First-principles data

## SiO2: α-quartz with 1 N and 3 O added, in charge state −1, structure 699fac
PBEsol results
energy referenced to the starting point: -1.86 eV